- Hf5CrCo4 [P4/mmm]: PET-OMat-S (machine-learned potential) B_0 142 GPa
- C2N2O3 [Pnma]: r2SCAN+D3(BJ) B_0 10 GPa